Calculated properties

r2SCAN gives ordered AlAs₀.₂₅Sb₀.₇₅ (P4̄m2) a hole effective mass mh* harmonically averaged over directions of 0.203 m_e.
PBEsol predicts that RbZn2AsSe (I-4m2) has a V/N of 28.0 A^3/atom.
PET-OMat-S (machine-learned potential) gives ordered In₀.₅Sc₀.₅N (P3m1) (remark: without LO-TO splitting) a highest Γ-point phonon frequency of 614 cm⁻¹.
PBEsol predicts that BaTi₂Sb₂S (P4/mmm) has an E_f of -0.99 eV atom⁻¹.
PBE predicts that NbRu₂IrO₈ (Imm2) (pressurized to 10 GPa) has an average DOS within approximately ±0.4 eV of the Fermi level of 0.470 states/eV per atom.
PBEsol predicts that CeLaFe₂Ge₂ (P4mm) (lattice fixed to that of CeLaFe₂Si₂) has an average nearest-neighbour interatomic distance of 2.541 angstrom and a ⟨dNN⟩ (Ge site, 4-fold coordination) of 2.369 angstrom.
PBE+D3(BJ) predicts that Ge5SiP6 (Cm) (+2.4% uniaxial strain along [100]) has an electron effective mass m* of 0.31 m_e.
PBE0@PBE predicts that rubidium hexafluorobromate (R3̄) has a calculated energy band gap of 6.05 eV.